(100)-oriented ThPt2 surface (I4/mmm, #139), 8.3 Å film by HLE17 -> workfunction 4.23 eV
In2AlN2As (P3m1, #156), neutral In vacancy (4-fold site), 24-atom cell, from the pure elements by PBEsol -> formation energy 4.87 eV